First-principles data

Calculations on the band of the rock of CH3 bonded to O (4 modes per cell) at the reacting site after the step O-Hf(OMe)3* → O-HfH(OMe)2* + H2C=O (earlier: Hf(OMe)4 monomer binds at O-H and loses OMe as MeOH) on α-cristobalite SiO2(101) with 4.9 single silanols per nm² (1.6 nm² cell) with PBEsol (remark: such values missed their lab check in r2SCAN+rVV10; another conformer than in r2SCAN+rVV10; the product may have lower forms) yield a harmonic wavenumber (intensity-weighted mean) of 1131 cm-1.
With PBEsol, we obtain for the band of the O-H stretch of hydrogen-bonded OH bonded to two Hf (3 modes per cell) at the reacting site before the step N-H* + HfCl4 → N-HfCl3* + HCl on aminated monoclinic HfO<sub>2</sub>(001) with surface densities of 3.8 bridging NH<sub>2</sub>/nm² and 3.8 bridging OH/nm² (1.1 nm² cell) (remark: such values missed their lab check in r2SCAN+rVV10) a harmonic wavenumber (intensity-weighted mean) of 2796 cm-1.